Calculated properties

With HISS, we obtain for an O vacancy with added N near the interface of HfO2/SiO2 on Si0.75Ge0.25(001) strained to Si (distance to interface 1: 0.1 Å, in the a-SiO₂ that adjoins the (001)-oriented top surface of Si₀.₇₅Ge₀.₂₅ there) (remark: one site in one model; shallow levels aren't counted) a stable charge with the Fermi level at the VBM of Si0.75Ge0.25 of 0.00 e and a stable charge with the Fermi level at the CBM of Si0.75Ge0.25 of -1 e.